Computed values

| crystal | system | method | remark | result |
|---|---|---|---|---|
| Si(100)-(2×1) with the dangling bond of every dimer atom saturated by one H | Cl atom (bonded to Si of the surface) of reacted GeCl4 (split into Cl3Ge (on Si) and Cl (on Si)), adsorbate coverage of 0.85 per nm² | HSE06 ΔSCF on r²SCAN+rVV10 geometries | its lab check passed, but had no case like this; other products may be lower | Cl 2p3/2 XPS binding energy referred to the vacuum level of the surface before adsorption and calibrated to a single measured peak 203.83 eV |
| clean NiSi(010) (Pnma setting, b the shortest axis) | Cl atom (bonded to Sn, and to Si of the surface; one of 2 alike) of intact adsorbed SnCl4, adsorbate coverage of 0.89 per nm² | r²SCAN ΔSCF on r²SCAN+rVV10 geometries | its lab check passed, but had no case like this; the thin slab distorts; the surface is metastable, as it has a lower form; partly dissociated, with a bond stretched by over 18%; at best metastable, as a reacted form is lower | Cl 2p3/2 core-level binding energy (CLBE, Fermi-level reference, aligned to one measured peak) 199.04 eV |